Computed values

(101)-oriented α-cristobalite SiO2 capped with 4.9 OCH3 per nm² of surface, butanethiol adsorbed, 10 Pa gas pressure, 1.63 nm² cell / transition-state theory on optB88-vdW//r²SCAN+rVV10 (remark: not checked against measurements) / log10 θeq of the intact molecule at 250 °C, neglecting reactions -7.8